Calculated properties

| Formula | Space group | Functional | Remark | Result |
|---|---|---|---|---|
| BaCuPo2O7 | Ama2, no. 40 | r2SCAN | - | theoretical Eg 0.56 eV |
| Tl2TiBr2Cl4 | C2/m, no. 12 | r2SCAN+rVV10 shifted to the HSE06 gap | - | principal index of refraction at λ = 589 nm with vibration direction 11° from c 2.36; nb(589 nm) 2.36; refractive index at 589 nm for light polarized at 45° to a 2.37 |
| K4InNp3S8 | R-3m | r2SCAN+rVV10 | - | magnetization 0.33 T; P(EF) 81 % |
| Ca8PdAg2 | C2/m, no. 12 | r2SCAN | - | average Bader volume of Ca 20.1 Å^3; average Bader volume of Pd 64.0 Å^3; average Bader volume of Ag 60.0 Å^3 |
| GaAsO4·H2O | C2/c, no. 15 | r2SCAN | - | magnitude of e²qQ/h at the H site 0.167 MHz; highest NQR transition frequency for H 0.128 MHz; EFG Vzz (As) -2.62 ×10²¹ V/m²; ηQ(As) 0.33; magnitude of e²qQ/h at the As site 19.7 MHz; highest NQR transition frequency for As 10.0 MHz |
| Cs2HfF6 | P-3m1 | HSE06 | - | theoretical smallest valence-to-conduction band separation at the same k-point 9.58 eV; theoretical band gap in the presence of spin-orbit coupling 9.53 eV; theoretical SOC-corrected minimum direct gap 9.53 eV |
| EuBr2·6H2O | P321, no. 150 | r2SCAN+rVV10 | - | effective mass of electrons 0.44 mₑ |
| Y5AgSe4 | C2/m, no. 12 | r2SCAN | - | theoretical Eg 0.00 eV |
| MgRuSn | Imma, no. 74 | r2SCAN | - | Drude plasma energy ħΩ_p 4.23 eV; rms electron group velocity at EF 5.84 ×10⁵ m/s; product of electrical resistivity ρ and carrier mean free path λ 17.3 ×10⁻¹⁶ Ω m²; smallest intraband plasma frequency 3.62 eV; maximum plasma energy ħω_p 4.69 eV; resistivity–mean free path product along the best axis 15.4 ×10⁻¹⁶ Ω m² |
| Cs2KI3 | P-3m1, no. 164 | r2SCAN+rVV10 | - | average volume per atom 51.6 Å3/atom |
| Ca2Zn3InAl4 | P-4m2, no. 115 | r2SCAN | - | 3d orbital population per Zn atom (occupied states) 9.9; normalized first moment of the occupied Zn 3d projected density of states about EF -7.59 eV; 5s orbital population per In atom (occupied states) 1.1; normalized first moment of the occupied In 5s projected density of states about EF -6.45 eV; 5p orbital population per In atom (occupied states) 2.6; normalized first moment of the occupied In 5p projected density of states about EF -3.45 eV |
| CeRePO | P4/nmm, no. 129 | r2SCAN | - | density of states at the Fermi energy including spin-orbit interaction 0.85 per eV per atom |
| Sr2CaPt7B2 | R-3m, no. 166 | r2SCAN | - | CIELAB lightness L* 79; CIE a* 3; b* value 8; CIELAB chroma C* 9 |
| FeSiB | C2/m | r2SCAN | - | magnitude of e²qQ/h at the B site 0.682 MHz; highest NQR transition frequency for B 0.343 MHz |
| Nd2WO6 | P2_12_12_1, no. 19 | r2SCAN shifted to the HSE06 gap | 4f levels left out | direct absorption onset at α = 1 μm⁻¹ 4.91 eV; theoretical blueshift of the absorption onset from the bandgap 0.02 eV; direct absorption onset at α = 10 μm⁻¹ 5.23 eV; 589 nm absorption coefficient due to k-conserving transitions 0.00 per μm; limiting efficiency of a 0.5-micrometre-thick solar cell based on the direct absorption spectrum 0.0 % |
| La3Rh7Sn2 | R-3m | r2SCAN | - | average partial charge on lanthanum by Bader partitioning 1.44 e; average partial charge on rhodium by Bader partitioning -0.73 e; average partial charge on tin by Bader partitioning 0.38 e |